Computed values

We ran r2SCAN+rVV10 on BaPt2Bi2 (P21/m) and found that its main component Vzz of the EFG tensor at Ba is 3.80 ×10²¹ V/m², its Ba-site field-gradient asymmetry parameter is 0.77, its abs(CQ) for Ba is 21.7 MHz and its frequency of the uppermost Ba NQR line is 11.9 MHz. When In8Mg4Sr (I4/mmm) is calculated with DFT (r2SCAN), the Sr-4d N(EF) per eV per Sr atom is 0.37, the In-5s N(EF) per eV per In atom is 0.13 and the In-5p N(EF) per eV per In atom is 0.35.